Calculations on the (331) surface of PrPt4In (space group F-43m) with r2SCAN yield an E_surf of 1.37 J m⁻².